Calculated properties

a-In–Ga–Zn–O with cation ratio In:Ga:Zn = 1:1:2, O atom (bonded to 1 In, 1 Ga and 1 Zn; 3.45 Å from the defect) at interstitial H (charge -1; as a hydroxyl; nearest metals Ga at 2.3 Å, Zn at 2.5 Å, Ga at 2.5 Å, Ga at 2.8 Å and Zn at 3.0 Å) | r2SCAN (remark: such values missed their lab check; a learned potential made the glass; metals trap two of the electrons, and in HSE06 such forms are almost never as stable as charge +1; includes a lasting rearrangement of the glass) | quadrupole coupling C_Q of ¹⁷O 5.33 MHz | field-gradient asymmetry η 0.42
amorphous In-Ga oxide (In:Ga = 3:1), O atom (of a hydroxyl; neighbours Ga at 2.00 Å (which has 6 O), In at 2.14 Å (6 O); H at 0.979 Å; 0.98 Å from the defect) at interstitial H (charge +1; as a hydroxyl; nearest metals Ga at 2.5 Å, In at 2.5 Å, Ga at 2.7 Å, In at 2.7 Å and Ga at 3.0 Å) | r2SCAN (remark: such values missed their lab check; a learned potential made the glass; includes a lasting rearrangement of the glass; the sign means little, as η is near 1) | quadrupole coupling C_Q of ¹⁷O 5.59 MHz | field-gradient asymmetry η 0.79
a-InZnO (In:Zn = 2:1), O atom (bonded to 2 In and 2 Zn; 2.90 Å from the defect) at an O vacancy with one H 2.8 Å away (charge -1; as H on metal; the missing O was bonded to 3 In; the metals nearest to the vacant site are In at 1.4 Å, Zn at 2.0 Å, Zn at 2.4 Å, In at 2.5 Å and Zn at 3.2 Å) | r2SCAN (remark: such values missed their lab check; a learned potential made the glass; the structure isn't a minimum in HSE06; it may ionize in a larger cell; metals trap two of the electrons, and in HSE06 such forms are almost never as stable as charge +1; the sign means little, as η is near 1) | quadrupole coupling C_Q of ¹⁷O 1.73 MHz | field-gradient asymmetry η 0.94
a-InZnO (In:Zn = 1:3), O atom (bonded to 1 In and 3 Zn; 2.56 Å from the defect) at an O vacancy with one H 2.2 Å away (charge -1; as H on metal; the missing O was bonded to 1 In and 3 Zn; the metals nearest to the vacant site are Zn at 1.6 Å, In at 1.9 Å, Zn at 2.1 Å, Zn at 2.2 Å and Zn at 3.2 Å) | r2SCAN (remark: such values missed their lab check; a learned potential made the glass; the structure isn't a minimum in HSE06; it may ionize in a larger cell; metals trap two of the electrons, and in HSE06 such forms are almost never as stable as charge +1; the sign means little, as η is near 1) | quadrupole coupling C_Q of ¹⁷O 1.92 MHz | field-gradient asymmetry η 0.98
a-In–Ga–Zn–O with cation ratio In:Ga:Zn = 2:3:1, O atom (bonded to 4 In at 2.07 to 2.30 Å), defect-free quenched configuration #4 | LAK on r2SCAN geometries (remark: such values missed their lab check; a learned potential made the glass) | quadrupole coupling C_Q of ¹⁷O -3.20 MHz
a-GaZnO (Ga:Zn = 1:2), O atom (bonded to 2 Ga and 1 Zn at 1.84 to 1.94 Å), defect-free quenched configuration #4 | LAK on r2SCAN geometries (remark: such values missed their lab check; a learned potential made the glass) | quadrupole coupling C_Q of ¹⁷O 5.14 MHz
amorphous In-Ga oxide (In:Ga = 2:1), O atom (bonded to 1 In and 2 Ga; 3.59 Å from the defect) at an O vacancy (charge +2; the missing O was bonded to 2 In and 1 Ga; nearest metals Ga at 2.0 Å, In at 2.3 Å, In at 2.6 Å, Ga at 2.9 Å and Ga at 3.7 Å) | LAK on r2SCAN geometries (remark: such values missed their lab check; a learned potential made the glass; the sign means little, as η is near 1) | quadrupole coupling C_Q of ¹⁷O -3.62 MHz
amorphous In-Zn oxide (In:Zn = 1:2), O atom (bonded to 1 In and 3 Zn; 3.23 Å from the defect) at an O vacancy (charge +2; the missing O was bonded to 1 In and 3 Zn; nearest metals Zn at 1.9 Å, Zn at 2.3 Å, In at 2.3 Å, Zn at 2.6 Å and Zn at 2.9 Å) | LAK on r2SCAN geometries (remark: such values missed their lab check; a learned potential made the glass) | quadrupole coupling C_Q of ¹⁷O 3.29 MHz
a-InGaO (In:Ga = 1:2), O atom (bonded to 1 In and 2 Ga; 2.91 Å from the defect) at interstitial H (charge -1; as H on metal; nearest metals In at 1.7 Å, In at 2.3 Å, Ga at 3.0 Å, In at 3.1 Å and Ga at 3.1 Å) | HSE06 on r2SCAN geometries (remark: such values missed their lab check; a learned potential made the glass; usually not the lowest form at this charge) | quadrupole coupling C_Q of ¹⁷O 4.61 MHz
a-GaZnO (Ga:Zn = 5:1), O atom (bonded to 3 Ga; 3.57 Å from the defect) at interstitial H (charge +1; as a hydroxyl; nearest metals Ga at 2.3 Å, Ga at 2.4 Å, Ga at 2.6 Å, Zn at 2.6 Å and Ga at 3.1 Å) | r2SCAN (remark: such values missed their lab check; a learned potential made the glass) | quadrupole coupling C_Q of ¹⁷O 5.99 MHz | field-gradient asymmetry η 0.13
a-In–Ga–Zn–O with cation ratio In:Ga:Zn = 2:1:2, O atom (bonded to 2 In, 1 Ga and 1 Zn; 3.36 Å from the defect) at interstitial H (charge +1; as a hydroxyl; nearest metals Ga at 2.4 Å, Zn at 2.4 Å, Ga at 2.9 Å, Zn at 3.0 Å and In at 3.3 Å) | LAK on r2SCAN geometries (remark: such values missed their lab check; a learned potential made the glass) | quadrupole coupling C_Q of ¹⁷O -2.42 MHz
amorphous Ga-Zn oxide (Ga:Zn = 1:1), O atom (bonded to 2 Ga and 1 Zn; 3.13 Å from the defect) at interstitial H (charge -1; as H on metal; nearest metals Zn at 1.6 Å, Zn at 1.7 Å, Ga at 2.8 Å, Ga at 3.3 Å and Zn at 3.4 Å) | HSE06 on r2SCAN geometries (remark: such values missed their lab check; a learned potential made the glass; usually not the lowest form at this charge; includes a lasting rearrangement of the glass) | quadrupole coupling C_Q of ¹⁷O 5.30 MHz
amorphous In-Zn oxide (In:Zn = 1:5), O atom (bonded to 1 In and 3 Zn; 3.32 Å from the defect) at an O vacancy holding two H (charge 0; as two H on metals; the missing O was bonded to 2 In and 2 Zn; nearest metals Zn at 2.1 Å, Zn at 2.1 Å, In at 2.2 Å, In at 2.8 Å and Zn at 3.2 Å) | r2SCAN (remark: such values missed their lab check; a learned potential made the glass) | quadrupole coupling C_Q of ¹⁷O 1.53 MHz | field-gradient asymmetry η 0.49
a-In–Ga–Zn–O with cation ratio In:Ga:Zn = 2:1:3, O atom (bonded to 1 In, 2 Ga and 1 Zn; to 1 In and 2 Ga without the defect; 3.61 Å from the defect) at interstitial H (charge +1; as a hydroxyl; nearest metals Zn at 2.4 Å, Ga at 2.4 Å, In at 2.4 Å, Zn at 2.6 Å and In at 2.7 Å) | LAK on r2SCAN geometries (remark: such values missed their lab check; a learned potential made the glass; includes a lasting rearrangement of the glass; the sign means little, as η is near 1) | quadrupole coupling C_Q of ¹⁷O -2.19 MHz
amorphous InGaZnO4 quenched at 3 K/ps, O atom (bonded to 2 In, 1 Ga and 1 Zn at 1.83 to 2.33 Å), defect-free quenched configuration #6 | r2SCAN with semicore states (remark: such values missed their lab check; a learned potential made the glass) | quadrupole coupling C_Q of ¹⁷O -2.67 MHz
amorphous In-Zn oxide (In:Zn = 1:1), O atom (bonded to 1 In and 2 Zn; 2.75 Å from the defect) at interstitial H (charge +1; as a hydroxyl; nearest metals Zn at 2.3 Å, Zn at 2.3 Å, Zn at 2.6 Å, In at 2.6 Å and In at 2.8 Å) | r2SCAN (remark: such values missed their lab check; a learned potential made the glass) | quadrupole coupling C_Q of ¹⁷O -2.78 MHz | field-gradient asymmetry η 0.58
a-In–Ga–Zn–O with cation ratio In:Ga:Zn = 3:1:1, O atom (bonded to 3 In at 2.08 to 2.17 Å), defect-free quenched configuration #5 | r2SCAN with semicore states (remark: such values missed their lab check; a learned potential made the glass) | quadrupole coupling C_Q of ¹⁷O 4.99 MHz
a-In–Ga–Zn–O with cation ratio In:Ga:Zn = 4:1:1, O atom (bonded to 3 In and 1 Zn; 2.81 Å from the defect) at an O vacancy (charge +2; the missing O was bonded to 2 In and 1 Ga; nearest metals Ga at 2.2 Å, In at 2.3 Å, In at 2.4 Å, Zn at 3.0 Å and In at 3.0 Å) | HSE06 on r2SCAN geometries (remark: such values missed their lab check; a learned potential made the glass; includes a lasting rearrangement of the glass) | quadrupole coupling C_Q of ¹⁷O -2.28 MHz
a-In–Ga–Zn–O with cation ratio In:Ga:Zn = 5:1:3, O atom (bonded to 2 In and 1 Ga; 3.65 Å from the defect) at an O vacancy (charge +2; the missing O was bonded to 2 In and 1 Ga; nearest metals In at 1.4 Å, In at 2.5 Å, Zn at 2.9 Å, Ga at 3.0 Å and Zn at 3.3 Å) | HSE06 on r2SCAN geometries (remark: such values missed their lab check; a learned potential made the glass; includes a lasting rearrangement of the glass) | quadrupole coupling C_Q of ¹⁷O -2.99 MHz
amorphous In-Ga-Zn oxide (In:Ga:Zn = 1:2:1), O atom (bonded to 2 Ga and 1 Zn at 1.83 to 1.96 Å), defect-free, quenched sample 8 | LAK on r2SCAN geometries (remark: such values missed their lab check; a learned potential made the glass) | quadrupole coupling C_Q of ¹⁷O 4.74 MHz
a-In–Ga–Zn–O with cation ratio In:Ga:Zn = 1:1:4, O atom (bonded to 1 In, 1 Ga and 2 Zn; 3.24 Å from the defect) at an O vacancy holding one H (charge +1; as H on metal; the missing O was bonded to 1 Ga and 2 Zn; nearest metals Ga at 1.8 Å, Zn at 2.1 Å, Zn at 2.8 Å, Zn at 3.2 Å and Zn at 3.3 Å) | HSE06 on r2SCAN geometries (remark: such values missed their lab check; a learned potential made the glass) | quadrupole coupling C_Q of ¹⁷O 1.86 MHz
a-InGaO (In:Ga = 1:5), O atom (bonded to 1 In and 2 Ga; 3.68 Å from the defect) at interstitial H (charge -1; as H on metal; nearest metals Ga at 1.6 Å, Ga at 1.7 Å, Ga at 2.7 Å, Ga at 3.1 Å and Ga at 3.1 Å) | LAK on r2SCAN geometries (remark: such values missed their lab check; a learned potential made the glass; usually not the lowest form at this charge) | quadrupole coupling C_Q of ¹⁷O 5.33 MHz
a-In–Ga–Zn–O with cation ratio In:Ga:Zn = 3:2:1, O atom (bonded to 2 In and 2 Ga at 1.93 to 2.46 Å), defect-free quenched configuration #8 | LAK on r2SCAN geometries (remark: such values missed their lab check; a learned potential made the glass) | quadrupole coupling C_Q of ¹⁷O 2.63 MHz
amorphous In-Ga-Zn oxide (In:Ga:Zn = 10:1:1), O atom (bonded to 3 In and 1 Ga; to 2 In and 1 Ga without the defect; 2.43 Å from the defect) at interstitial H (charge -1; as H on metal; nearest metals Zn at 1.9 Å, Ga at 2.0 Å, In at 2.1 Å, In at 3.1 Å and In at 3.1 Å) | r2SCAN (remark: such values missed their lab check; a learned potential made the glass; usually not the lowest form at this charge) | quadrupole coupling C_Q of ¹⁷O 2.17 MHz | field-gradient asymmetry η 0.83